orthorhombic CS2 (Pbcn) by GW (G0W0@HSE06) → calculated minimum direct band gap 6.271 eV
orthorhombic TaPtSi (Cmcm) by vdW-DF-cx → calculated band gap 0.00 eV
monoclinic C2I4O2Pt2 (C2/c), -0.75% biaxial strain in the (001) plane by HSE06+D3(BJ) → calculated minimum direct band gap 2.633 eV
rhombohedral Ge3Bi2Se6 (R3m), at 0.5 GPa by r2SCAN+rVV10 → cell volume per atom 25.3 Å³ per atom
Al3BAs3Sb (Amm2), -2% uniaxial strain along [001] by mTASK → calculated minimum direct band gap 1.595 eV
trigonal In6TeSe2S3 (P3m1), -3% uniaxial strain along [11-20], other dimensions held by revPBE0 (remark: doubtful) → calculated band gap 1.22 eV
tetragonal Ba2Pt3HgSn4 (P-4m2) by HSE06 hybrid DFT → cell volume per atom 25.0 Å³ per atom
α-B (R-3m), +2.4% biaxial strain in the (11-20) plane by HSE06 hybrid DFT → out-of-plane strain ε⊥ for the (11-20) orientation -0.616 %